First-principles data

r2SCAN run on amorphous indium gallium oxide with an atomic In:Ga ratio of 1:1, O atom (bonded to 3 Ga; 3.81 Å from the defect) at an O vacancy holding two H (charge 0; as two H on metals; the missing O was bonded to 2 In and 2 Ga; nearest metals Ga at 2.2 Å, Ga at 2.2 Å, In at 2.3 Å, In at 2.8 Å and In at 3.4 Å) (remark: such values missed their lab check; a learned potential made the glass) finished: ¹⁷O quadrupole coupling C_Q (eQV_zz/h) = 4.82 MHz, electric-field-gradient (EFG) asymmetry η = 0.36
PBEsol on r²SCAN geometries run on rhodium monosilicide (RhSi) [Pnma, No. 62], vacancy-assisted Be migration, on Si's site, paired with a vacancy of Si, axes b < a < c, rich limits set by the pure elements or spontaneous vacancies, ignoring other compounds (remark: the same calculation in r2SCAN missed its lab check; diffusion in real samples may be far faster) finished: activation energy of diffusion with equilibrium vacancies, Rh-rich = 2.33 eV, activation energy of diffusion with equilibrium vacancies, Si-rich = 4.10 eV
r2SCAN run on h-boron nitride [P6_3/mmc, No. 194], Mg-C pair (Mg_B–C_B), at the measured lattice, charge 0 (remark: such values missed their lab check, which had only other elements) finished: initial-state B 1s core-level binding energy shift relative to the pristine crystal for an atom 3.7 Å from the defect center (higher value of 2 inequivalent site types at that distance) = 0.43 eV, B 1s XPS binding energy shift from the pristine host (initial-state approximation, one atom 4.2 Å away from the defect center) = 0.35 eV
optB88-vdW//rev-vdW-DF2 run on the reaction Ta(CH3O)4(NH)* → Ta(CH3O)3(NH)* + CH3O* on N-terminated ε-TaN(10-11) (remark: the same calculation in rev-vdW-DF2 missed its lab check; the barrier may be too low, as DFT didn't follow the whole path) finished: activation energy from the adsorbed reactant = 0.12 eV
r2SCAN run on amorphous phase of In-Ga-Zn-O with 3:1:1 cation stoichiometry, O atom (bonded to 2 In and 1 Ga; 2.80 Å from the defect) at an O vacancy with one H 2.9 Å away (charge -1; as H on metal; the missing O was bonded to 2 In, 1 Ga and 1 Zn; the metals nearest to the vacant site are Ga at 1.4 Å, In at 2.0 Å, In at 2.2 Å, Zn at 2.4 Å and Ga at 3.2 Å) (remark: such values missed their lab check; a learned potential made the glass; the structure isn't a minimum in HSE06; it may ionize in a larger cell; metals trap two of the electrons, and in HSE06 such forms are almost never as stable as charge +1) finished: ¹⁷O quadrupole coupling C_Q (eQV_zz/h) = 5.15 MHz, electric-field-gradient (EFG) asymmetry η = 0.30
HSE06 run on ordered Mg0.25Zn0.75Se [P-43m, No. 215], Ni-on-Mg substitution (Ni_Mg), an ordered alloy (remark: this method missed its lab check on levels) finished: zero-phonon line for hole capture in charge state -1 = 2.00 eV, relaxation energy E_rel (hole capture, initial charge -1) = 0.24 eV, avg. phonon energy (h⁺ capture at q = -1) = 22 meV, lower bound on the HR factor for hole capture at charge -1 = 11.0, classical activation barrier to radiationless hole capture at a centre of charge -1 = 3.23 eV, luminescence peak if a centre of charge -1 captures a hole radiatively = 1.76 eV
r²SCAN+rVV10 run on bare TiN (100) substrate, C atom (in C6H5CoO; bonded to O and Co, and to Ti of the surface) of the adsorbed product of the step CoCp(CO)2 → Co(C5H5)(CO)* + CO*, coverage 0.86 per nm² (remark: the product may have lower forms) finished: bonded C–O distance = 1.21 Å, bonded C–Co distance = 1.65 Å, C–Ti(surf) bond length = 2.52 Å, vertical position with respect to the top non-H surface atom prior to adsorption = 2.3 Å
ωB97X-D3(BJ) run on gas-phase abstraction Pt(CH3)2(cod) + O → Pt(CH2)(CH3)(cod) + OH, cod: 1,5-cyclooctadiene finished: R_C–H (reacting bond in reactant 1) = 1.10 Å, first-reactant Mayer bond order for the C–H bond that undergoes reaction = 0.96, Hirshfeld stockholder charge of the first reactant's platinum atom = 0.36 e, Hirshfeld partial charge on C at the reaction center of the first reactant = -0.27 e
PBEsol run on β-phase Si3N4 (0001) surface with areal densities of 6.0 NH2/nm² and 6.0 NH/nm², band of the N-H stretch of hydrogen-bonded NH2 bonded to Hf and Si (the higher in wavenumber of 2 such; one mode per cell) at the reacting site before the step N-H* + N-Hf(NH2)3* → (N)2Hf(NH2)2* + NH3 (earlier: HfCl4 binds at N-H and loses Cl as HCl, then NH3 replaces the grafted group's Cl with NH2, releasing HCl (three times)), 1.5 nm² cell (remark: not checked against measurements; rough, from few k-points) finished: IR band intensity per simulation cell (sum over both field directions parallel to the surface) = 460 km/mol
r2SCAN run on cubic SrTiO3 (Pm-3m) with Mo on 12.5% of the Ti sites (2.1×10²¹ cm⁻³), periodic array of neutral dopants, at the undoped r2SCAN lattice, no spin-orbit coupling (remark: not checked against measurements; its carriers are neither clearly free nor bound) finished: shift due to doping of the lowest-energy majority-spin level arising from the splitting of the valence band maximum (VBM) = -0.254 eV, spectral weight, lowest split VBM level (majority spin) = 23 %, doping-induced energy shift of the second-lowest VBM sublevel, majority spin = -0.084 eV, 2nd-lowest Ev sublevel spectral weight (majority spin) = 76 %
harmonic transition-state theory on optB88-vdW//rev-vdW-DF2 run on reaction Ir(EtCp)(cod)* + O* → Ir(cyclo[C(CH2CH2)CHCHCHCH])(cod)* + OH* on Ir(100), cod: 1,5-cyclooctadiene (remark: the same calculation in rev-vdW-DF2 missed its lab check on barriers; a lower path, on which other bonds change too, may exist) finished: log10 of the forward rate coefficient in s⁻¹ per surface site at 200 °C, for unit coverages of the reactants = 2.2, log10 of the forward rate coefficient in s⁻¹ per surface site at 300 °C, for unit coverages of the reactants = 3.9, log10 of the forward rate coefficient in s⁻¹ per surface site at 400 °C, for unit coverages of the reactants = 5.2
binary-encounter-Bethe (BEB) theory on G0W0 levels//ωB97X-D3(BJ) run on gaseous Al(OAc), name: (acetato)aluminium (remark: not checked against measurements) finished: electron energy at the ionization cross section maximum = 76 eV
r²SCAN+rVV10 on r²SCAN geometries run on gallium sesquioxide (Ga2O3) [C2/m, No. 12], decohesion at a (100) layer of interstitial hydrogen atoms, β-gallia-type structure, axes b < c < a, β = 104°, 5.64 H per nm² or 1 per primitive cell of the plane, neutral cell, cut between atomic planes 1.83 Å apart, with O outermost on both sides (remark: not checked against measurements) finished: change in unrelaxed cleavage energy per H atom with respect to the pristine crystal = -0.70 eV, rigid-block cohesive strength estimated at the separation of maximum traction in r2SCAN = 10.5 GPa, relative change in peak traction compared with the pure crystal, estimated at the r2SCAN peak opening = -40.3 %
RPBE run on Ni3Sn4 [C2/m, No. 12], Ni3Sn4-type structure, axes b < c < a, β = 105°, in shear on (100) along [010], other stresses relaxed finished: true stress in shear at 21% strain = 7.07 GPa, true stress in shear at 23.3% strain = 7.27 GPa, true stress in shear at 24.5% strain = 7.24 GPa, true stress in shear at 25.4% strain = 7.14 GPa, true stress in shear at 26.2% strain = 5.39 GPa, true stress in shear at 28% strain = 3.98 GPa
HISS run on Ga vacancy near the pseudomorphic In0.5Ga0.5As/InP(001) interface, 8.1 Å into the In0.5Ga0.5As from interface 1, at a site bonded to 4 As (remark: one site in one model; a metastable level in HSE06; a broken-symmetry spin state; the same calculation in HSE06 missed its lab check) finished: Et − Ev (-1/-2), In0.5Ga0.5As = 0.42 eV
HSE06 run on 4H-carborundum, P-Be pair (P_Si–Be_Si), 4H polytype, charge 0, spin 1/2, on the hexagonal site of Si and the quasi-cubic site of Si, about C1 symmetry, nucleus: P with 4 C at 1.78 to 1.84 Å, part of the defect, 4.51 Å from the atom with the most spin finished: local spin population from Voronoi analysis = 0.002 electrons, p-orbital spin population in the atom's PAW sphere = 0.001 electrons, Nd↑ − Nd↓ in the atom's PAW sphere = 0.001 electrons
r²SCAN+rVV10 run on bare C54-TiSi2(001), surface Ti atom (bonded to H and 7 Si, and to Si of the adsorbate; 0.1 Å above the adsorbate-free surface's top heavy atom) beside intact adsorbed SiH3Cl, coverage 0.64 per nm² (remark: the thin slab distorts; the surface is metastable, as it has a lower form; at best metastable, as a reacted form is lower) finished: bonded Ti–H distance = 1.84 Å, d_min(Ti–Si) = 2.58 Å, d_max(Ti–Si) = 2.93 Å, length of the Ti-Si bond to the adsorbed species = 2.60 Å
r2SCAN run on baddeleyite (zirconium(IV) oxide), Be-on-Zr substitution (Be_Zr), charge 0 (remark: such values missed their lab check; metastable, as the same atoms form a lower defect) finished: O 1s XPS binding energy shift from the pristine host (initial-state approximation, one atom 2.8 Å away from the defect center) = -0.39 eV, initial-state O 1s BE shift vs. pristine bulk (one atom at 3.4 Å from the defect center, lower-valued of 2 distinct environments there) = -0.04 eV, initial-state O 1s core-level binding energy shift relative to the pristine crystal for an atom 3.4 Å from the defect center (higher value of 2 inequivalent site types at that distance) = 0.05 eV, O 1s XPS binding energy shift from the pristine host (initial-state approximation, one atom 3.5 Å away from the defect center) = -0.04 eV, O 1s XPS binding energy shift from the pristine host (initial-state approximation, one atom 4.3 Å away from the defect center) = 0.21 eV, O 1s XPS binding energy shift from the pristine host (initial-state approximation, one atom 5.9 Å away from the defect center) = 0.22 eV
PBE0-D4//rev-vdW-DF2 run on solid Mn(C10H27Si3)(C9H21Si2) (C10H27Si3 has SMILES C[Si](C)(C)[C-]([Si](C)(C)C)[Si](C)(C)C, C9H21Si2 has SMILES C[Si](C)(C)C=C[CH-][Si](C)(C)C), molecular crystal, space group P-1, 2 formula units per primitive cell (remark: the same calculation in rev-vdW-DF2 missed its lab check on differences between like compounds; melting and decomposition are ignored; this method overstates metal-organics' vapor pressures, on average over tenfold) finished: log10(p_vap/Pa) at 25 °C = -2.3, log10(p_vap/Pa) at 125 °C = 2.9, log10(p_vap/Pa) at 175 °C = 4.5, log10(p_vap/Pa) at 225 °C = 5.9, temperature for a sublimation pressure of 1 Torr = 380 K
LDA on r²SCAN+rVV10 geometries run on free-standing α-PbO2-type (Pbcn) TiO2(001) slab with 2 cation layers, indexed on a 4.5 × 5.5 × 4.9 Å cell, bare (remark: not checked against measurements; the film left that phase as it relaxed, and what it became depends on the search; these methods wrongly put other TiO2 phases below rutile) finished: energy with the rutile-structured bulk (P42/mnm) taken as zero = 791.4 meV per cation
rev-vdW-DF2 run on WSe2 multilayer of 5 layers stacked as AbA BcB CbC BcB CbC, sites lettered from the bottom, anions in capitals (remark: not checked against measurements; sensitive to the choice of valence shells) finished: Eb per interface = 22.95 meV/Å²
RPBE//rev-vdW-DF2 run on the reaction AlH(CH3)F* → Al(CH3)F* + H* on Al/Ru-terminated RuAl(110) (remark: this method puts whole depositions too far uphill) finished: reaction energy E_rxn, non-interacting separate adsorbates = 0.16 eV
r²SCAN+rVV10 run on initially bare rutile GeO2(110), after adsorbing 8.4 HBr per nm², 1.07 nm² cell (remark: a rebuilt layer, which a real surface needn't reach; sensitive to the slab's thickness) finished: vacuum-level shift ΔE_vac from the unmodified surface, with the slab-interior potential as reference = -1.52 eV
LDA run on bilayer of α-In2Se3-type Ga2Te3 (fourfold side up) on α-In2Se3-type Ga2Te3 (fourfold side down) midway between AbBcA BaCcB and AbBcA CbAaC stacking, sites lettered from the bottom, anions in capitals (remark: not checked against measurements; rough, as the gap is nearly or fully closed; a layer's own planes slip at some shifts, so it may keep its form only by symmetry) finished: interlayer spacing d (between the facing atomic planes) = 3.063 Å
RPBE//r²SCAN+rVV10 run on initially bare GaN(10-10), after replacing 2 N by 3 O at 3.0 places per nm², reaction 2 N(surface) + 3 H2O(g) → 3 O(surface) + 2 NH3(g), 0.99 nm² cell (remark: not checked against measurements) finished: integral reaction energy at this coverage, averaged from zero coverage = -2.65 eV, average reaction energy from 2.0 per nm² to this coverage = -2.35 eV
HSE06 + transition-state theory with a kT/h prefactor run on regular (non-defect) O atom near the Si4O5N2-on-Si(001) interface, 0.5 Å into the amorphous Si4O5N2 from interface 2, total charge +1, reaction: H in a bond of the channel → H on the interface's O (remark: one path at one site in one model; not checked against measurements) finished: log10(kf/s⁻¹) with zero-point energy correction at 125 °C = -5.5, log10(kf/s⁻¹) with zero-point energy correction at 400 °C = 2.2, zero-point-corrected log10 of the reverse reaction rate in s⁻¹ at 125 °C = 1.5, zero-point-corrected log10 of the reverse reaction rate in s⁻¹ at 400 °C = 6.4
LAK on r²SCAN geometries run on amorphous indium gallium oxide with an atomic In:Ga ratio of 1:5, O atom (bonded to 1 In and 2 Ga; 3.57 Å from the defect) at an O vacancy (charge 0; the missing O was bonded to 1 In and 2 Ga; nearest metals Ga at 1.6 Å, Ga at 2.1 Å, In at 2.2 Å, Ga at 3.0 Å and Ga at 3.3 Å) (remark: such values missed their lab check; a learned potential made the glass) finished: ¹⁷O quadrupole coupling C_Q (eQV_zz/h) = 4.90 MHz
PBE0-D3(BJ)/SMD//B3LYP-D4 run on the aqueous cleavage of the Si-H bond of Si(SiH3)2(OH)-H (a cluster model of silicon) by OH⁻, 3 further explicit waters, etchant at 1 mol/L, associative path (remark: this method missed its lab check; the change with temperature is unreliable; rough, as its top isn't a saddle) finished: log10 of the reaction rate per bond in 1/s from the Eyring equation at 80 °C with 1 M etchant = 4.6
r2SCAN run on interfacial Sn at coincident Ru(0001)/3C-SiC(111) (Si-terminated), substituting on the most open Ru site, one solute atom per 0.76 nm², matched at 4:3 surface cells, rotated by 30°, SiC strained by 1.4% and 1.4% (remark: not checked against measurements; an idealized interface, with no sites tried inside the SiC) finished: ΔE_seg (bulk Ru substitutional reference, negative = exothermic segregation) = -0.81 eV
r²SCAN on HSE06 geometries run on aluminium nitride (AlN), Hf-Ge pair (Hf_Al–Ge_Al), charge -1, spin 1/2, about Cs symmetry, nucleus: Al with 4 N at 1.87 to 1.90 Å, 3.01 Å from the atom with the most spin, mean of 2 alike finished: aluminum-27 nuclear quadrupole coupling eQV_zz/h = -2.92 MHz, local spin population from Voronoi analysis = 0.032 electrons
HSE06 run on magnesium monoxide (MgO), Ti-B pair (Ti_Mg–B_Mg), charge 0, spin 3/2, about C1 symmetry, nucleus: O with 1 B at 1.54 Å and 5 Mg at 2.08 to 2.37 Å, 3.49 Å from the atom with the most spin (remark: a state with opposed spins is lower; the ground state is unsure) finished: Fermi contact hyperfine coupling a_iso of ¹⁷O = -21.8 MHz, ¹⁷O anisotropic hfi parameter (A∥ − a)/2 = -1.96 MHz, ¹⁷O nuclear quadrupole coupling e²Qq/h = -4.29 MHz, EFG asymmetry (Vxx − Vyy)/Vzz = 0.04, local spin population from Voronoi analysis = 0.045 electrons, s-orbital spin population in the atom's PAW sphere = 0.007 electrons
r²SCAN+rVV10 run on amorphous-phase TiSi2O6, reaction Si-O + NH3 → Si-NH2 + H-O of one molecule with one Si-O bond, at one 1.64 Å bond picked for a low transition state, with the attacked Si bonded to 4 O, and the leaving O to 1 Si and 1 Ti at an angle of 140° to the bond (remark: barely checked against measurements; a learned potential made the glass; other bonds change too; probably about 0.2 eV too low, to judge by coupled cluster on molecules; the search is unsure in glasses with a metal; includes the molecule's move from another atom, where it may react more easily) finished: reaction barrier measured from the molecule's most stable state beside the bond = 1.03 eV